Task: estimate the r2SCAN+rVV10 result for MgGeAs₂ (110) [I4̄2d] on top of CdSiAs₂ (110) [I4̄2d], coincidence cell 2.
Answer: work of separation (WoS) 0.98 J m⁻², closest atomic contact across the interface 2.35 Å and interfacial dipole step Δ_dip -0.02 eV

Q: What does r2SCAN+rVV10 give for P4/mcc TaTe4(100) on P2/c LuTaO4(11-1) (remark: this method failed a lab check: work of separation)?
A: The work of interfacial separation is 0.37 J m⁻².